Al2 Se1 Sn1 (space group I-42d, no. 122) (ε_biax = +2% in the (110) plane) was studied in r2SCAN, where its a-axis length equals 5.996 angstrom, its unit-cell edge length c equals 12.33 angstrom, its mass density equals 3.771 g/cm³, its mean distance to the closest neighbouring atom equals 2.593 angstrom, its shortest Se–X distance (X in the first shell) equals 2.578 angstrom and its longest Se bond length in the first coordination shell equals 2.613 angstrom. nickel trialuminide (space group C2/m, no. 12) (uniaxial strain ε = +1% along [100]) was studied in r2SCAN, where its a-axis length equals 8.976 angstrom, its unit-cell edge length b equals 2.760 angstrom, its unit-cell edge length c equals 4.593 angstrom, its mass density equals 4.178 g/cm³, its mean distance to the closest neighbouring atom equals 2.567 angstrom and its shortest Al–X distance (X in the first shell) equals 2.543 angstrom. Experiment gives unstrained NiAl3 (ε, Pnma) a density of 3.95 g/cm³. Within r2SCAN, Ge1 S1 Sn2 Te2 (space group P3m1, no. 156) (external pressure of 2 GPa) is found to have an a-axis length of 4.213 angstrom, a unit-cell edge length c of 10.63 angstrom, a mass density of 6.072 g/cm³, a mean distance to the closest neighbouring atom of 2.857 angstrom, a shortest S–X distance (X in the first shell) of 2.744 angstrom and a longest S bond length in the first coordination shell of 2.988 angstrom. Within r2SCAN, Hg1 Mg1 O3 Zn1 (space group P2/m, no. 10) (uniaxial strain ε = -2% along [001]) is found to have an a-axis length of 5.392 angstrom, a unit-cell edge length b of 3.129 angstrom, a unit-cell edge length c of 8.497 angstrom, a mass density of 7.916 g/cm³, a mean distance to the closest neighbouring atom of 2.044 angstrom and an avg. transverse strain εT of 0.754 %. Within r2SCAN, Cs1 F6 K1 Pb1 (space group P3m1, no. 156) (ε_biax = -2% in the (0001) plane) is found to have an a-axis length of 6.136 angstrom, a unit-cell edge length c of 4.935 angstrom, a mass density of 5.090 g/cm³, a mean distance to the closest neighbouring atom of 2.259 angstrom, a shortest F–X distance (X in the first shell) of 2.072 angstrom and a longest F bond length in the first coordination shell of 2.080 angstrom. Within r2SCAN, CaAl2PtPb (space group Fmm2) is found to have an a-axis length of 6.009 angstrom, a unit-cell edge length b of 6.027 angstrom, a unit-cell edge length c of 12.02 angstrom, a mass density of 7.577 g/cm³, a mean distance to the closest neighbouring atom of 2.703 angstrom and an average distance between Ca and its 16 nearest neighbours of 3.502 angstrom. Within r2SCAN, TaRuAs (space group F-43m) is found to have an a-axis length of 5.934 angstrom, a mass density of 11.35 g/cm³ and a mean distance to the closest neighbouring atom of 2.570 angstrom. Within r2SCAN, Ir1 Sc1 Y1 Zn1 (space group F-43m, no. 216) is found to have an a-axis length of 6.747 angstrom, a mass density of 8.466 g/cm³ and a mean distance to the closest neighbouring atom of 2.922 angstrom. Within r2SCAN, Mo1 N1 W1 (space group C2/m, no. 12) is found to have an a-axis length of 10.19 angstrom, a unit-cell edge length b of 2.877 angstrom, a unit-cell edge length c of 4.982 angstrom, a mass density of 13.55 g/cm³, a mean distance to the closest neighbouring atom of 2.151 angstrom and a lattice angle β of the conventional cell of 99.46 °. Within r2SCAN, C1 Ge1 Si6 (space group R3m, no. 160) (external pressure of 10 GPa) is found to have an a-axis length of 3.601 angstrom, a unit-cell edge length c of 35.70 angstrom, a mass density of 3.146 g/cm³, a mean distance to the closest neighbouring atom of 2.140 angstrom, a shortest Ge–X distance (X in the first shell) of 2.157 angstrom and a longest Ge bond length in the first coordination shell of 2.334 angstrom. Within PBEsol, BaSrZn2Sn2 (space group P-3m1) is found to have an a-axis length of 4.621 angstrom, a unit-cell edge length c of 9.305 angstrom, a mass density of 5.723 g/cm³ and a mean distance to the closest neighbouring atom of 2.953 angstrom. Within PBEsol, TeO2 (space group C2) (remark: doubtful) is found to have an a-axis length of 7.057 angstrom and a mean distance to the closest neighbouring atom of 1.932 angstrom. Within r2SCAN, CaCu2SiS4 (space group I-42m) is found to have an a-axis length of 5.876 angstrom, a unit-cell edge length c of 9.073 angstrom, a mass density of 3.429 g/cm³ and a mean distance to the closest neighbouring atom of 2.257 angstrom. MgGa2S3Se (space group P1) was studied in r2SCAN, where its a-axis length equals 5.548 angstrom, its unit-cell edge length b equals 5.622 angstrom, its unit-cell edge length c equals 6.457 angstrom, its mass density equals 3.485 g/cm³ and its mean distance to the closest neighbouring atom equals 2.327 angstrom. Within r2SCAN, Mg1 Zn2 Zr1 (space group P4/mmm, no. 123) is found to have an a-axis length of 3.135 angstrom, a unit-cell edge length c of 7.197 angstrom, a mass density of 5.782 g/cm³ and a mean distance to the closest neighbouring atom of 2.830 angstrom. Ba3 Ge2 Se8 Sr1 (space group Pm, no. 6) was studied in r2SCAN, where its a-axis length equals 7.132 angstrom, its unit-cell edge length b equals 7.120 angstrom, its unit-cell edge length c equals 9.002 angstrom, its mass density equals 4.888 g/cm³, its mean distance to the closest neighbouring atom equals 2.609 angstrom and its lattice angle β of the conventional cell equals 108.4 °.